Computed values

formula	case	method	E_vac − EF [eV]
base-centered orthorhombic (BCO) TiNi	(110) slab, ISPIN = 1	DFT (r2SCAN)	3.10